alpha-CsPbI3 (Pm-3m): calculated and measured properties

Lattice constant a. Calculations give 6.407 Å with PBE, 6.348 Å with r2SCAN and 6.261 Å with PBEsol. Measurements give 6.289 Å (cubic perovskite).